Simulation summary

Crystal & Symmetry & Theory & Remark & Total magnetic moment per atom [μ_B/atom] & experimental value \\
\hline
orthorhombic Mn2BiAs & Pnma, #62 & r2SCAN meta-GGA & - & 1.94 & - \\
orthorhombic Ca2Pd2O5 & Pbam, #55 & r2SCAN meta-GGA & - & 0.00 & - \\
cubic germanium(II) selenide & P2_13, #198 & r2SCAN meta-GGA & - & 0.00 & - \\
InGeO & Fm-3m & r2SCAN meta-GGA & - & 0.00 & - \\
monoclinic SrY3HfN5 & C2/m, #12 & r2SCAN meta-GGA & - & 0.00 & - \\
monoclinic Mg2Sc2O5 & C2/m, #12 & r2SCAN meta-GGA & - & 0.00 & - \\
YZr2Te3 & P-6m2 & r2SCAN+rVV10 & the magnetic order is undecided & 0.15 & - \\
monoclinic Zr4W4Re5 & C2/m, #12 & r2SCAN meta-GGA & - & 0.00 & - \\
Ca2Mg2Cd2NiO7 & R-3m & r2SCAN meta-GGA & - & 0.00 & - \\
orthorhombic BaY2Te4 & Pnma, #62 & r2SCAN meta-GGA & - & 0.00 & - \\
orthorhombic Ti2SnO6 & Pbcn, #60 & r2SCAN+rVV10 & - & 0.00 & - \\
orthorhombic InAlSnO4 & Pnma, #62 & r2SCAN+rVV10 & - & 0.00 & - \\
CoNi & R-3m & r2SCAN meta-GGA & - & 1.27 & Co0.5Ni0.5 (alloy, Fm-3m): saturation moment per atom 1.14 μB \\
tetragonal CuGaGeP3 & P4/nmm, #129 & r2SCAN+rVV10 & - & 0.00 & - \\
tetragonal Sc2Ge & P4/nmm, #129 & r2SCAN meta-GGA & the magnetic order is undecided & 0.03 & - \\
hexagonal Sr2ZrSe4 & P6_3/mmc, #194 & r2SCAN meta-GGA & - & 0.00 & - \\